According to rev-vdW-DF2, Mo(CO)₆ adsorbed on CO-precovered Mo(321) with 6.6 CO per nm² (periodic surface cell of 1.67 square nanometres) (remark: an adsorbed state may be short-lived) has a shortest molybdenum-molybdenum bond from adsorbate to surface of 2.87 Å, a shortest C-Mo distance (adsorbate C, surface Mo) of 2.12 Å, a shortest O-Mo distance (adsorbate O, surface Mo) of 2.08 Å, a d_max(Mo-C) within the adsorbate of 2.23 Å and a d_max(C-O) within the adsorbate of 1.41 Å.